First-principles data

| compound | space group | theory | result |
|---|---|---|---|
| Y2RhAl4Ge2 | I4/mmm | DFT-r2SCAN | per-atom electron population of the occupied Ge(4s) states 1.3; centroid of the occupied Ge 4s PDOS (E$_{F}$ = 0) -8.89 eV; per-atom electron population of the occupied Ge(4p) states 3.0; centroid of the occupied Ge 4p PDOS (E$_{F}$ = 0) -3.01 eV |
| C$_{15}$H$_{17}$Cl$_{2}$NO | Cc | r2SCAN+rVV10 | per-atom electron population of the occupied N(2p) states 3.5; occupied N 2p band centre relative to the VBM -4.16 eV; per-atom electron population of the occupied Cl(3p) states 5.1; occupied Cl 3p band centre relative to the VBM -3.45 eV |
| potassium sodium thallium oxide K$_{2}$Na$_{3}$TlO$_{4}$ | Pnnm | DFT-r2SCAN | per-atom electron population of the occupied K(3p) states 6.0; occupied K 3p band centre relative to the VBM -12.71 eV; per-atom electron population of the occupied Tl(6s) states 1.0; occupied Tl 6s band centre relative to the VBM -5.04 eV; per-atom electron population of the occupied Tl(6p) states 0.9; occupied Tl 6p band centre relative to the VBM -1.66 eV |
| CoIr2Pd | R-3m | DFT-r2SCAN | per-atom electron population of the occupied Co(3d) states 7.6; centroid of the occupied Co 3d PDOS (E$_{F}$ = 0) -2.91 eV; per-atom electron population of the occupied Ir(5d) states 7.9; centroid of the occupied Ir 5d PDOS (E$_{F}$ = 0) -3.46 eV; per-atom electron population of the occupied Pd(4d) states 9.2; centroid of the occupied Pd 4d PDOS (E$_{F}$ = 0) -3.10 eV |
| Mg$_{3}$Ru$_{2}$PtSn$_{3}$ intermetallic | P$\bar{6}$2m | DFT-r2SCAN | per-atom electron population of the occupied Ru(4d) states 7.8; centroid of the occupied Ru 4d PDOS (E$_{F}$ = 0) -1.88 eV; per-atom electron population of the occupied Pt(5d) states 9.4; centroid of the occupied Pt 5d PDOS (E$_{F}$ = 0) -3.61 eV; per-atom electron population of the occupied Sn(5s) states 1.5; centroid of the occupied Sn 5s PDOS (E$_{F}$ = 0) -7.92 eV |
| As3 P1 S2 Y6 | C2/m | DFT-r2SCAN | per-atom electron population of the occupied Y(4d) states 2.0; per-atom electron population of the occupied As(4s) states 1.5; centroid of the occupied As 4s PDOS (E$_{F}$ = 0) -11.25 eV; per-atom electron population of the occupied As(4p) states 4.0; centroid of the occupied As 4p PDOS (E$_{F}$ = 0) -3.11 eV; per-atom electron population of the occupied P(3p) states 4.0 |
| La$_{4}$Au$_{3}$Ga intermetallic | Pmm2 | DFT-r2SCAN | per-atom electron population of the occupied La(5d) states 2.2; centroid of the occupied La 5d PDOS (E$_{F}$ = 0) -2.09 eV; per-atom electron population of the occupied La(4f) states 0.2; centroid of the occupied La 4f PDOS (E$_{F}$ = 0) -1.85 eV; per-atom electron population of the occupied Au(5d) states 9.5; centroid of the occupied Au 5d PDOS (E$_{F}$ = 0) -5.04 eV |
| nickel germanide NiGe$_{2}$ | Fm$\bar{3}$m | DFT-r2SCAN | per-atom electron population of the occupied Ni(3d) states 8.9; centroid of the occupied Ni 3d PDOS (E$_{F}$ = 0) -2.71 eV; per-atom electron population of the occupied Ge(4s) states 1.5; centroid of the occupied Ge 4s PDOS (E$_{F}$ = 0) -8.99 eV; per-atom electron population of the occupied Ge(4p) states 2.7; centroid of the occupied Ge 4p PDOS (E$_{F}$ = 0) -4.45 eV |
| cesium lead gallium fluoride CsPb$_{2}$GaF$_{8}$ | P$\bar{1}$ | DFT-r2SCAN | per-atom electron population of the occupied Ga(4s) states 0.4; occupied Ga 4s band centre relative to the VBM -5.72 eV; per-atom electron population of the occupied Ga(4p) states 0.6; occupied Ga 4p band centre relative to the VBM -4.08 eV; per-atom electron population of the occupied F(2p) states 5.6; occupied F 2p band centre relative to the VBM -2.33 eV |
| ordered AgInSe$_{1.5}$S$_{0.5}$ | C2 | r2SCAN+rVV10 | per-atom electron population of the occupied Ag(4d) states 9.8; occupied Ag 4d band centre relative to the VBM -3.18 eV; per-atom electron population of the occupied In(5s) states 1.0; occupied In 5s band centre relative to the VBM -6.38 eV; per-atom electron population of the occupied In(5p) states 1.6; per-atom electron population of the occupied Se(4p) states 4.6 |
| Sr2La4Bi3O2 | I4/mmm | r2SCAN+rVV10 | per-atom electron population of the occupied Bi(6p) states 4.1; centroid of the occupied Bi 6p PDOS (E$_{F}$ = 0) -2.47 eV; per-atom electron population of the occupied O(2p) states 4.8; centroid of the occupied O 2p PDOS (E$_{F}$ = 0) -4.99 eV |
| YbNiGa$_{4}$ intermetallic | Cmcm | DFT-r2SCAN | per-atom electron population of the occupied Ga(4s) states 1.0; centroid of the occupied Ga 4s PDOS (E$_{F}$ = 0) -6.50 eV; per-atom electron population of the occupied Ga(4p) states 2.0; centroid of the occupied Ga 4p PDOS (E$_{F}$ = 0) -3.62 eV |
| Pd$_{2}$AuAl$_{2}$ intermetallic | P4/mbm | DFT-r2SCAN | per-atom electron population of the occupied Pd(4d) states 9.4; centroid of the occupied Pd 4d PDOS (E$_{F}$ = 0) -3.78 eV; per-atom electron population of the occupied Au(5d) states 9.7; centroid of the occupied Au 5d PDOS (E$_{F}$ = 0) -4.71 eV; per-atom electron population of the occupied Al(3p) states 2.3; centroid of the occupied Al 3p PDOS (E$_{F}$ = 0) -3.98 eV |
| sodium uranium vanadium oxide NaUVO$_{6}$ | P2$_{1}$/c | DFT-r2SCAN | per-atom electron population of the occupied U(6d) states 1.7; occupied U 6d band centre relative to the VBM -3.38 eV; per-atom electron population of the occupied U(5f) states 2.6; occupied U 5f band centre relative to the VBM -1.80 eV; per-atom electron population of the occupied V(3d) states 2.9; occupied V 3d band centre relative to the VBM -3.38 eV |
| Bi1 Ca1 O6 Sb1 | P$\bar{3}$1c | DFT-r2SCAN | per-atom electron population of the occupied Bi(6s) states 1.0; occupied Bi 6s band centre relative to the VBM -8.56 eV; per-atom electron population of the occupied Bi(6p) states 1.1; occupied Bi 6p band centre relative to the VBM -3.64 eV; per-atom electron population of the occupied Sb(5s) states 0.7; occupied Sb 5s band centre relative to the VBM -7.20 eV |
| barium magnesium germanide BaMg$_{4}$Ge$_{3}$ | P4/mmm | DFT-r2SCAN | per-atom electron population of the occupied Ba(5p) states 6.0; centroid of the occupied Ba 5p PDOS (E$_{F}$ = 0) -13.79 eV; per-atom electron population of the occupied Ge(4s) states 1.7; centroid of the occupied Ge 4s PDOS (E$_{F}$ = 0) -8.60 eV; per-atom electron population of the occupied Ge(4p) states 4.2; centroid of the occupied Ge 4p PDOS (E$_{F}$ = 0) -2.38 eV |
| Y$_{5}$Ru$_{4}$Ga intermetallic | P4/mmm | DFT-r2SCAN | per-atom electron population of the occupied Ga(4p) states 2.2; centroid of the occupied Ga 4p PDOS (E$_{F}$ = 0) -1.85 eV |
| H6 K2 Mn1 O6 | R$\bar{3}$ | r2SCAN+U | per-atom electron population of the occupied K(3p) states 6.0; occupied K 3p band centre relative to the VBM -10.90 eV; per-atom electron population of the occupied Mn(3d) states 4.8; occupied Mn 3d band centre relative to the VBM -3.15 eV; per-atom electron population of the occupied O(2p) states 5.0; occupied O 2p band centre relative to the VBM -2.16 eV |
| cesium thallium zinc iodide CsTlZnI$_{4}$ | P2$_{1}$/m | r2SCAN+rVV10 | per-atom electron population of the occupied Cs(5p) states 6.0; occupied Cs 5p band centre relative to the VBM -7.53 eV; per-atom electron population of the occupied Tl(6s) states 2.0; occupied Tl 6s band centre relative to the VBM -3.84 eV; per-atom electron population of the occupied Tl(6p) states 0.9; per-atom electron population of the occupied Zn(3d) states 10 |
| CuAl$_{5}$ intermetallic | P4/mmm | DFT-r2SCAN | per-atom electron population of the occupied Cu(3d) states 9.7; centroid of the occupied Cu 3d PDOS (E$_{F}$ = 0) -4.16 eV; per-atom electron population of the occupied Al(3p) states 2.2; centroid of the occupied Al 3p PDOS (E$_{F}$ = 0) -4.53 eV |
| Ti2Nb4Zn3C3 | C2/c | DFT-r2SCAN | per-atom electron population of the occupied Ti(3d) states 2.9; centroid of the occupied Ti 3d PDOS (E$_{F}$ = 0) -2.18 eV; per-atom electron population of the occupied Nb(4d) states 4.2; centroid of the occupied Nb 4d PDOS (E$_{F}$ = 0) -2.76 eV; per-atom electron population of the occupied Zn(3d) states 9.9; centroid of the occupied Zn 3d PDOS (E$_{F}$ = 0) -6.81 eV |
| YScPdAg intermetallic | F$\bar{4}$3m | DFT-r2SCAN | per-atom electron population of the occupied Ag(4d) states 9.7; centroid of the occupied Ag 4d PDOS (E$_{F}$ = 0) -5.50 eV |
| Ba$_{2}$Mg$_{3}$GaSn$_{4}$ intermetallic | P$\bar{4}$m2 | DFT-r2SCAN | per-atom electron population of the occupied Ba(5p) states 6.0; centroid of the occupied Ba 5p PDOS (E$_{F}$ = 0) -14.21 eV; per-atom electron population of the occupied Ga(4s) states 1.4; centroid of the occupied Ga 4s PDOS (E$_{F}$ = 0) -6.24 eV; per-atom electron population of the occupied Ga(4p) states 2.2; centroid of the occupied Ga 4p PDOS (E$_{F}$ = 0) -3.52 eV |
| strontium tin selenide SrSn$_{4}$Se$_{8}$ | R$\bar{3}$m | r2SCAN+rVV10 | per-atom electron population of the occupied Sn(5s) states 1.4; centroid of the occupied Sn 5s PDOS (E$_{F}$ = 0) -7.69 eV; per-atom electron population of the occupied Sn(5p) states 2.0; per-atom electron population of the occupied Se(4p) states 4.6; centroid of the occupied Se 4p PDOS (E$_{F}$ = 0) -3.12 eV |
| PrFe2Ge2 | I4/mmm | DFT-r2SCAN | per-atom electron population of the occupied Pr(5d) states 2.4; centroid of the occupied Pr 5d PDOS (E$_{F}$ = 0) -2.52 eV; per-atom electron population of the occupied Fe(3d) states 6.7; centroid of the occupied Fe 3d PDOS (E$_{F}$ = 0) -2.72 eV; per-atom electron population of the occupied Ge(4s) states 1.4; centroid of the occupied Ge 4s PDOS (E$_{F}$ = 0) -9.07 eV |
| Sc$_{8}$Co$_{2}$In intermetallic | C2/m | DFT-r2SCAN | per-atom electron population of the occupied In(5p) states 3.1; centroid of the occupied In 5p PDOS (E$_{F}$ = 0) -1.85 eV |
| YPd$_{4}$In$_{8}$ intermetallic | I4/mmm | DFT-r2SCAN | per-atom electron population of the occupied In(5p) states 2.1; centroid of the occupied In 5p PDOS (E$_{F}$ = 0) -3.70 eV |
| C16H20Cl2N4O4 | C2 | r2SCAN+rVV10 | per-atom electron population of the occupied N(2p) states 3.7; occupied N 2p band centre relative to the VBM -6.36 eV; per-atom electron population of the occupied Cl(3p) states 5.7; occupied Cl 3p band centre relative to the VBM -0.75 eV |
| M'-fergusonite europium orthotantalate | - | DFT-r2SCAN | per-atom electron population of the occupied O(2p) states 4.8; occupied O 2p band centre relative to the VBM -2.31 eV |
| In(TeO3)Cl | P21/c | r2SCAN+rVV10 | per-atom electron population of the occupied In(5s) states 0.6; occupied In 5s band centre relative to the VBM -5.53 eV; per-atom electron population of the occupied In(5p) states 0.8; occupied In 5p band centre relative to the VBM -3.57 eV; per-atom electron population of the occupied Te(5s) states 1.4; occupied Te 5s band centre relative to the VBM -7.94 eV |
| B1 O9 Pr3 W1 | P6$_{3}$ | DFT-r2SCAN | per-atom electron population of the occupied Pr(5d) states 1.1; occupied Pr 5d band centre relative to the VBM -2.49 eV; per-atom electron population of the occupied W(5d) states 3.0; occupied W 5d band centre relative to the VBM -3.95 eV; per-atom electron population of the occupied B(2p) states 1.0; occupied B 2p band centre relative to the VBM -4.09 eV |
| iron rhodium antimonide FeRhSb$_{6}$ | C2/m | DFT-r2SCAN | per-atom electron population of the occupied Fe(3d) states 6.9; centroid of the occupied Fe 3d PDOS (E$_{F}$ = 0) -1.88 eV; per-atom electron population of the occupied Rh(4d) states 8.4; centroid of the occupied Rh 4d PDOS (E$_{F}$ = 0) -2.84 eV; per-atom electron population of the occupied Sb(5s) states 1.7; centroid of the occupied Sb 5s PDOS (E$_{F}$ = 0) -9.28 eV |